Calculated properties

r2SCAN run on CoZn2Si (P63/mmc) finished: mean atoms-in-molecules (AIM) basin volume for Co = 13.3 Å3, mean atoms-in-molecules (AIM) basin volume for Zn = 12.3 Å3, mean atoms-in-molecules (AIM) basin volume for Si = 13.9 Å3
r2SCAN+rVV10 run on C12H20MnN6O8S2 (C2/m) finished: 2p-projected electron count per N site in the occupied bands = 2.7, VBM-referenced center of mass of the occupied N 2p partial DOS = -6.49 eV, 1s-projected electron count per H site in the occupied bands = 0.5, VBM-referenced center of mass of the occupied H 1s partial DOS = -7.57 eV, 3p-projected electron count per S site in the occupied bands = 4.3, VBM-referenced center of mass of the occupied S 3p partial DOS = -2.78 eV
r2SCAN run on NbZn15 (P-6m2) finished: 450 nm reflectance = 71 %, 550 nm reflectance = 68 %, 633 nm reflectance = 68 %, 650 nm reflectance = 69 %
r2SCAN + spin-orbit coupling run on ordered Sr0.25Ca0.75O (Pm-3m) finished: spin-orbit split-off energy = 0.10 eV, spin splitting of the valence band = 0.00 meV, linear-in-k valence-band spin-splitting parameter = 0.00 eV Å, ΔSO (conduction band) = 0.004 eV, spin-splitting energy ΔE (CB) = 0.00 meV
r2SCAN run on Li2SiOS2 (Cmc21) finished: energy offset between the first and second valence bands = 0.44 eV
r2SCAN+U run on Sr2NiWO6 (C2/m) finished: size of the spin moment per nickel atom with spin-orbit interaction included = 1.71 μ_B
r2SCAN+rVV10 run on C14H18CdO12S2 (P-1) finished: pressure derivative of the band gap = -13.3 meV/GPa, calculated band gap volume deformation potential = 0.26 eV, calculated direct band gap deformation potential ∂Eg,dir/∂ln V = 0.16 eV, bulk modulus (K) = 19.5 GPa
r2SCAN run on FeCo6Pt12 (R-3) finished: size of the spin moment per iron atom with spin-orbit interaction included = 3.41 μ_B, size of the spin moment per cobalt atom with spin-orbit interaction included = 2.21 μ_B, size of the spin moment per platinum atom with spin-orbit interaction included = 0.33 μ_B, net spin moment μS from a spin-orbit calculation = 19.55 μB per formula unit
r2SCAN run on PaTi2O6 (P-31m) finished: Ti–O nearest-neighbor distance = 1.99 Å, Pa–O nearest-neighbor distance = 2.20 Å
r2SCAN run on MgMnSnF6 (P312), 119Sn Mössbauer spectroscopy finished: isomer shift (IS) at the Sn site relative to CaSnO3 or SnO2 = 4.62 mm/s, QS(Sn) = 0.08 mm/s, electric field gradient (EFG) Vzz at tin nuclei = -0.90 ×10²¹ V/m², η of the EFG at Sn = 0.00
r2SCAN+rVV10 run on barium triflate (C2/c) finished: electron band mass = 2.70 m_e
r2SCAN run on Na3Np2TaN6 (C2/m) finished: cell volume per atom = 13.8 Å³ per atom
r2SCAN run on ordered LaPd2Sb1.5As0.5 (P-4m2) finished: D_calc = 8.55 g cm⁻³
r2SCAN run on Rh5ZnGa4 (P4/mmm) finished: density of states at the Fermi level = 0.18 per eV per atom
HSE06 run on lutetium oxyselenide (P-3m1) finished: calculated minimum direct energy gap = 3.11 eV, calculated band gap including spin-orbit coupling = 2.86 eV, calculated SOC-corrected minimum direct gap = 2.95 eV
r2SCAN run on ZnSc3N2 (P63/mmc) finished: N quadrupolar coupling magnitude = 0.135 MHz, highest zero-field quadrupole resonance frequency of the N nuclei = 0.101 MHz